Q: What does r2SCAN+rVV10 give for dicobalt hexacarbonyl tert-butylacetylene adsorbed on bare In0.5Ga0.5As(110) (coverage 0.51 per nm², intact) (remark: the alloy is an ordered stand-in)?
A: The shortest O_ads–In_surf bond distance is 2.66 angstrom and the largest adsorption-induced change in Co-C bond length is -0.020 angstrom.